Simulation summary

r²SCAN+rVV10 gives cubic GdKFr2I6 (Fm-3m) a highest NQR line (I) of 45.8 MHz.
r²SCAN+rVV10 gives orthorhombic Zr2Br3Cl (Pmn2_1) an energy above hull of 23 meV/atom, a cohesive energy of 4.58 eV/atom and a density of 5.04 g/cm³.
r²SCAN+rVV10 shifted to the HSE06 gap gives monoclinic C6H4BrNO (P2_1/c) a refractive index at 589 nm (at 3° from c) of 1.57, a refractive index at 589 nm (along b) of 1.89 and a refractive index at 589 nm (nearly perpendicular to the bc plane) of 2.11.
r²SCAN predicts that tetragonal GaRu5Nb2B2 (P4/mbm) has a bulk modulus of 278 GPa.
HSE06 gives orthorhombic Ce3LaO4Br4 (Amm2) a calculated least direct gap of 3.31 eV.
r²SCAN gives orthorhombic FeUSi (Pnma) a mean Bader basin volume (U) of 20.0 Å³, a mean Bader basin volume (Fe) of 13.0 Å³ and a mean Bader basin volume (Si) of 16.7 Å³.
r²SCAN gives orthorhombic CrBi2O6 (Aea2) a r2SCAN gap without the coupling of 1.84 eV. In the lab, CrBi2O6 (phase not stated) shows a band gap of 2.05 eV.
r²SCAN gives tetragonal Ni2DyB2C (I4/mmm) a volume of 10.7 Å³ per atom.